Computed values

A hydroxyl's O at interstitial H (charge +1) in a-In-Zn-O (cation ratio In:Zn = 5:1) was studied in HSE06 ΔSCF on r2SCAN geometries (remark: a learned potential made the glass; without the cell's charged background, about 0.2 eV higher per unit of positive charge; some sites include a lasting rearrangement of the glass), where its core-level O 1s binding-energy shift (relative to its element's mean in the defect-free film, mean over 28 sites) equals 1.55 eV, its core-level O 1s binding-energy shift (relative to its element's mean in the defect-free film, lowest of 28 sites) equals 1.00 eV, its core-level O 1s binding-energy shift (relative to its element's mean in the defect-free film, highest of 28 sites) equals 2.26 eV, its core-level O 1s binding-energy shift (relative to its element's mean in the defect-free film, mean over the 6 sites where it's bonded to 2 In and 1 Zn) equals 1.67 eV and its core-level O 1s binding-energy shift (relative to its element's mean in the defect-free film, mean over the 17 sites where it's bonded to 3 In) equals 1.54 eV.
Within PBEsol ΔSCF on r2SCAN+rVV10 geometries, an O atom (bonded to C and Ti) of intact adsorbed Ti(OMe)4 on adsorbate-free CoSi2(111) cut to expose an intact Si-Co-Si sandwich layer (adsorbed at an areal density of 0.91/nm²) (remark: not checked against measurements; the hole is probably overscreened in this small cell) is found to have a core-level O 1s binding-energy shift (relative to O bonded to C and Ti in gaseous Ti(OMe)4, after adding the adsorbate-free surface's work function) of -0.07 eV.